Calculated properties

Compound	Symmetry	Functional	Shear modulus [GPa]	Young's modulus [GPa]
HgMg3Te4	P-43m, No. 215	DFT-r2SCAN	13	36